Simulation summary

## CdCl2-type nickel chloride (R-3m), under -4.5% of biaxial strain in the (0001) plane
r2SCAN results
calculated widest gap near the Fermi level: 2.020 eV
calculated gap between filled and empty levels: 2.020 eV
measured: unstrained NiCl2 (R-3m): band gap 4.7 eV

## Ga4GeS8(110) (C2/m), 3.5 Å film
r2SCAN results
remark: doubtful: the cells may differ in a second way, such as a distortion that only some of them made, so their differences needn't come from the stated change
ionization energy: 6.62 eV

## Ti3GaAl2 (P2/m), (001) surface, 20.8 Å film
PBE results
surface energy: 1.72 J/m2

## alumina (R3m), zinc incorporated on the aluminum sublattice (5-fold site), 1 in 14
r2SCAN results
largest spin moment on one atom: 0.201 μB